## orthorhombic TiNb<sub>6</sub>Pb intermetallic in Amm2, orthorhombic, keeping the TiNb<sub>6</sub>Ga lattice
SCAN+rVV10 results
density of electronic states g(E) within roughly 0.2 eV on either side of the Fermi level: 0.944 states/eV per atom

## CuB2SiO6 in R-3
GAM results
density of electronic states g(E) within roughly 0.2 eV on either side of the Fermi level: 0.476 states/eV per atom
spin polarization around the Fermi energy: -99.93 %
maximum local spin moment: 0.580 μB

## 1T-TaS2 in P-3m1, +2% uniaxial strain along [11-20], other dimensions held
r2SCAN+D3(BJ) results
density of electronic states g(E) within roughly 0.2 eV on either side of the Fermi level: 0.532 states/eV per atom
mean carrier speed at the Fermi energy: 5.163 10⁵ m/s
E(ε) − E(0): 3.891 meV per atom
longitudinal stress in uniaxial tension (+) or compression (−): 3.245 GPa

## LuPt5As in P4/mmm
OFR2 results
density of electronic states g(E) within roughly 0.2 eV on either side of the Fermi level: 0.258 states/eV per atom

## tetragonal BaLuCuCoO<sub>5</sub> in P4mm, tetragonal
rSCAN results
density of electronic states g(E) within roughly 0.2 eV on either side of the Fermi level: 0.267 states/eV per atom
spin polarization around the Fermi energy: -43.76 %
maximum local spin moment: 2.893 μB

## monoclinic Pt<sub>2</sub>AgAuGa<sub>4</sub> intermetallic in Pm, monoclinic
vdW-DF2 results
density of electronic states g(E) within roughly 0.2 eV on either side of the Fermi level: 0.272 states/eV per atom

## tetragonal WGeO<sub>4</sub> in P4/mmm, tetragonal, 6 GPa
GGA-PBEsol results
density of electronic states g(E) within roughly 0.2 eV on either side of the Fermi level: 0.522 states/eV per atom

## tetragonal CoTi<sub>3</sub>Cu<sub>4</sub> intermetallic in P4mm, tetragonal, keeping the CoNi<sub>3</sub>Cu<sub>4</sub> lattice
r²SCAN results
density of electronic states g(E) within roughly 0.2 eV on either side of the Fermi level: 0.876 states/eV per atom

## MoPt7 in P-6m2
r²SCAN results
density of electronic states g(E) within roughly 0.2 eV on either side of the Fermi level: 1.186 states/eV per atom
Voigt–Reuss–Hill shear modulus: 70.88 GPa
VRH Young's modulus: 195.9 GPa
elastic modulus C<sub>11</sub>: 411.1 GPa
elastic modulus C<sub>12</sub>: 215.9 GPa
elastic modulus C<sub>13</sub>: 212.7 GPa

## Fe2Pt3Ni2 in I4mm
r²SCAN results
density of electronic states g(E) within roughly 0.2 eV on either side of the Fermi level: 0.848 states/eV per atom
spin polarization around the Fermi energy: -60.37 %
maximum local spin moment: 3.198 μB

## tetragonal La<sub>2</sub>Ni<sub>4</sub>CoSi<sub>3</sub> (lanthanum nickel cobalt silicide) in P-4m2, tetragonal
GGA-PBEsol results
density of electronic states g(E) within roughly 0.2 eV on either side of the Fermi level: 0.909 states/eV per atom
spin polarization around the Fermi energy: -22.35 %
maximum local spin moment: 1.572 μB

## tetragonal MgCdSe<sub>2</sub> (magnesium cadmium selenide) in P4/mmm, tetragonal
LDA (VWN) results
density of electronic states g(E) within roughly 0.2 eV on either side of the Fermi level: 0.171 states/eV per atom
mean carrier speed at the Fermi energy: 3.519 10⁵ m/s

## Ti3TeSe in Cmcm
OFR2 results
remark: doubtful
density of electronic states g(E) within roughly 0.2 eV on either side of the Fermi level: 0.666 states/eV per atom

## LaOSe2Te in P4/nmm, #129, biaxial ε∥ = +1.5%, (001) plane
GGA-PBEsol results
density of electronic states g(E) within roughly 0.2 eV on either side of the Fermi level: 0.176 states/eV per atom
average in-plane stress (tensile positive): 2.547 GPa

## C40 TaSi2 in P6422, +2% uniaxial strain along [11-20], other dimensions held
GGA-PBEsol results
density of electronic states g(E) within roughly 0.2 eV on either side of the Fermi level: 0.362 states/eV per atom
E(ε) − E(0): 6.527 meV per atom
longitudinal stress in uniaxial tension (+) or compression (−): 7.200 GPa

## tetragonal Co<sub>4</sub>RuAl<sub>3</sub> intermetallic in P4mm, tetragonal
r²SCAN results
density of electronic states g(E) within roughly 0.2 eV on either side of the Fermi level: 0.533 states/eV per atom
spin polarization around the Fermi energy: -42.15 %
maximum local spin moment: 2.208 μB

## tetragonal Mg<sub>5</sub>Pd<sub>4</sub>Pt intermetallic in P4/mmm, tetragonal
GGA-PBEsol results
remark: doubtful
density of electronic states g(E) within roughly 0.2 eV on either side of the Fermi level: 0.255 states/eV per atom

## Ti2FeIr2PdZn2 in P-4m2
GGA-PBEsol results
density of electronic states g(E) within roughly 0.2 eV on either side of the Fermi level: 0.194 states/eV per atom
Voigt–Reuss–Hill shear modulus: 87.10 GPa
VRH Young's modulus: 230.8 GPa
elastic modulus C<sub>11</sub>: 351.9 GPa
elastic modulus C<sub>12</sub>: 120.1 GPa
elastic modulus C<sub>13</sub>: 191.8 GPa

## monoclinic NiSb<sub>2</sub>Se<sub>6</sub> in C2/m, monoclinic
r2SCAN+rVV10 results
density of electronic states g(E) within roughly 0.2 eV on either side of the Fermi level: 0.423 states/eV per atom

## cubic W<sub>3</sub>Au intermetallic in Pm-3n, cubic, ε = +1.6% along [111], all other strain components zero
HISS results
remark: doubtful
density of electronic states g(E) within roughly 0.2 eV on either side of the Fermi level: 0.577 states/eV per atom

## tetragonal LaAgAuGa<sub>2</sub> intermetallic in P4/nmm, tetragonal, keeping the LaRhAuGa<sub>2</sub> lattice
rVV10 results
density of electronic states g(E) within roughly 0.2 eV on either side of the Fermi level: 0.636 states/eV per atom

## tetragonal PuNTe in P4/nmm, tetragonal, (001) plane strained biaxially by +3%
MS0 results
density of electronic states g(E) within roughly 0.2 eV on either side of the Fermi level: 1.307 states/eV per atom
spin polarization around the Fermi energy: 65.61 %
maximum local spin moment: 4.020 μB

## trigonal LaAu<sub>2</sub>CdGa<sub>2</sub> intermetallic in P-3m1, trigonal, ε = +3% along [0001], all other strain components zero
GGA-PBEsol results
density of electronic states g(E) within roughly 0.2 eV on either side of the Fermi level: 0.505 states/eV per atom
longitudinal stress in uniaxial tension (+) or compression (−): 2.792 GPa

## orthorhombic C<sub>3</sub>Si<sub>2</sub> in Imma, orthorhombic
HSE results
density of electronic states g(E) within roughly 0.2 eV on either side of the Fermi level: 0.081 states/eV per atom

## TiSn2TaO6 in Fm-3m
HSE results
density of electronic states g(E) within roughly 0.2 eV on either side of the Fermi level: 0.277 states/eV per atom

## Ni3Ga in I4/mmm, -0.75% uniaxial strain along [110]
r²SCAN results
remark: doubtful: the average over energy may be far from the value at the Fermi level itself, and can even change the other way
density of electronic states g(E) within roughly 0.2 eV on either side of the Fermi level: 1.325 states/eV per atom

## tetragonal FeCoPd<sub>6</sub> intermetallic in P4/mmm, tetragonal, (001) plane strained biaxially by -0.75%
GGA-PBEsol results
density of electronic states g(E) within roughly 0.2 eV on either side of the Fermi level: 1.318 states/eV per atom
spin polarization around the Fermi energy: -61.86 %
maximum local spin moment: 3.190 μB
magnetocrystalline anisotropy energy E<sub>MCA</sub> (positive favors an easy axis): -0.028 meV per atom
K<sub>u</sub>: -0.322 MJ/m³
orbital moment m<sub>orb</sub> of the most strongly magnetic element: 0.071 μB

## monoclinic TlFeSe<sub>2</sub> (thallium iron selenide) in C2/m, monoclinic, -2% uniaxial strain parallel to [010]
r²SCAN results
remark: not the ground state; doubtful
density of electronic states g(E) within roughly 0.2 eV on either side of the Fermi level: 0.721 states/eV per atom
E(ε) − E(0): 3.029 meV per atom
longitudinal stress in uniaxial tension (+) or compression (−): -1.922 GPa

## orthorhombic In<sub>4</sub>NP<sub>2</sub>Sb in Pmm2, orthorhombic
HSE results
density of electronic states g(E) within roughly 0.2 eV on either side of the Fermi level: 0.069 states/eV per atom

## orthorhombic PtPd<sub>3</sub> intermetallic in Cmmm, orthorhombic
WC results
density of electronic states g(E) within roughly 0.2 eV on either side of the Fermi level: 1.973 states/eV per atom
mean carrier speed at the Fermi energy: 2.741 10⁵ m/s

## tetragonal Ni<sub>2</sub>W<sub>2</sub>Si<sub>3</sub>Ge in P4mm, tetragonal, sheared by +3% between the [100] and [001] axes
r2SCAN+SOC results
density of electronic states g(E) within roughly 0.2 eV on either side of the Fermi level: 0.681 states/eV per atom

## hexagonal MnCo<sub>3</sub> intermetallic in P6<sub>3</sub>/mmc, hexagonal
GGA-PBEsol results
remark: doubtful
density of electronic states g(E) within roughly 0.2 eV on either side of the Fermi level: 1.284 states/eV per atom
spin polarization around the Fermi energy: -38.76 %
Voigt–Reuss–Hill shear modulus: 133.8 GPa
VRH Young's modulus: 334.5 GPa
elastic modulus C<sub>11</sub>: 436.8 GPa
elastic modulus C<sub>12</sub>: 134.2 GPa